Mo3 Si1 (space group Pm-3n), Ag at the Mo position (Ag_Mo) by PBEsol on r2SCAN geometries (remark: not checked against measurements) → defect formation energy of dissolved Ag, chemical potentials fixed by bulk Ag and bulk Mo 3.00 eV